Calculations on Ti2Bi in I4/mmm (+2% biaxial strain in the (100) plane) with AM05 yield a density of states within about 0.2 eV of the Fermi level of 1.292 states/eV per atom.
With vdW-DF-cx, we obtain for VW$_{3}$N$_{4}$ (vanadium tungsten nitride) in Amm2 (remark: doubtful: it includes the strain energy of another functional's geometry) a formation energy of -0.84 eV/atom.